Q: What does PET-OMat-S (machine-learned potential) give for ScAu2Sn [P4/mmm]?
A: The C44 is 32.73 GPa, the Poisson's ratio (Voigt–Reuss–Hill average) is 0.370, the polycrystalline longitudinal elastic wave velocity vl is 3.313 km s⁻¹, the polycrystalline shear wave velocity is 1.507 km s⁻¹ and the Debye temperature derived from elastic moduli is 185.8 K.

Q: What does DSH give for Hf2ZrSe6 [Cm, #8]?
A: The calculated electronic band gap is 1.2 eV.

Q: What does PET-OMAD-S+D3(BJ) (machine-learned potential) give for TaTe2H [R3m, #160]?
A: The bulk modulus is 62 GPa.

Q: What does DFT-LDA give for CsRbMgCdP2 [Pmm2, #25]?
A: The calculated electronic band gap is 0.6 eV.

Q: What does GFN1-xTB (tight binding) give for W4S3Se5 [P3m1] (remark: doubtful: it relaxed to a cell whose proportions differ from the given one's by over 8%)?
A: The cell volume per atom is 18 Å^3/atom.

Q: What does HSE give for Zr2MnCo6Sn3 [Immm, #71]?
A: The total magnetic moment per atom is 1.0 μB/atom.

Task: estimate the HSE03 result for TiTaNbMo3 [Cmm2, #35].
Answer: cell volume per atom 16 Å^3/atom

Task: estimate the GGA-PBEsol result for Al3P2As [Imm2, #44].
Answer: static relative permittivity 11

Q: What does HISS give for Mo2AsP [Pmc2_1, #26]?
A: The cell volume per atom is 15 Å^3/atom.

Task: estimate the GGA-PBEsol result for CaO2 [C2/c].
Answer: calculated electronic band gap 3.0 eV

Q: What does PET-OMat-S (machine-learned potential) give for tetragonal Mn3Ga?
A: The cell volume per atom is 12 Å^3/atom.

Q: What does GGA-PBEsol give for RbCdSbCl6 [P312, #149] (remark: doubtful)?
A: The conduction-band effective mass is 1.09 m0.